First-principles data

[optB88-vdW] HgSb₂Se₂Cl₂ [C2/m, No. 12]: calculated lowest direct bandgap = 0.305 eV